Calculated properties

According to PBE+D3(BJ), trigonal Bi5SbTe5Se (space group No. 156) has an energy of mixing from Bi6Te5Se and Sb6Te5Se in the P3m1 structure of 6.771 meV/atom.